ZrMg<sub>2</sub>Ga in I4/mmm
functional: r2SCAN
remark: without LO-TO splitting
ω<sub>max</sub>(Γ): 314 cm-1

FeN<sub>4</sub> in P-1
functional: LAK
calculated band gap: 0.00 eV

Y<sub>4</sub>Zr<sub>3</sub>TaAs<sub>4</sub> in C2/m
functional: r2SCAN
average distance between Zr and its 8 nearest neighbours: 2.888 Å
average distance between Ta and its 8 nearest neighbours: 2.862 Å

TaW3 in Immm, -2% biaxial strain in the (001) plane
functional: HISS
density of electronic states g(E) within roughly 0.2 eV on either side of the Fermi level: 0.280 states/eV per atom
average Fermi velocity: 8.709 10⁵ m/s
strain-induced change in total energy: 21.04 meV/atom
average in-plane stress (tensile positive): -10.84 GPa

CdZn<sub>3</sub>Se<sub>4</sub> in P-4m2, under biaxial strain of +0.75% in the (110) plane
functional: CHGNet 0.3.0 (machine-learned potential)
minimum optical phonon frequency ω<sub>min</sub> at the Γ point (imaginary modes negative): 27.26 cm-1

SrPbSe<sub>2</sub> in P4/mmm
functional: PET-OMat-S (machine-learned potential)
enthalpy of formation: -1.32 eV per atom

Sr<sub>2</sub>Cd<sub>3</sub>O<sub>5</sub> in Immm
functional: HISS
mean atomic volume: 15.1 Å3/atom

BFCl<sub>2</sub> in Cmcm, at 6 GPa
functional: HSE06+D3
mean atomic volume: 16.7 Å3/atom

Li4Sr3Sn2N6 in C2/m
functional: HSE06
calculated band gap: 2.56 eV

In<sub>5</sub>SnSb<sub>3</sub>Te in P1, -2.4% uniaxial strain parallel to [010]
functional: HSEsol
remark: doubtful: the gap is so narrow that the bands may be crossed or inverted
calculated minimum direct energy gap: 0.158 eV

AuGeP2 in I-42d, on the lattice of CuGeP2
functional: PBEsol
calculated band gap: 0.00 eV

CaAgRhH6 in F-43m
functional: PET-OMAD-S (machine-learned potential)
minimum optical phonon frequency ω<sub>min</sub> at the Γ point (imaginary modes negative): 81.86 cm-1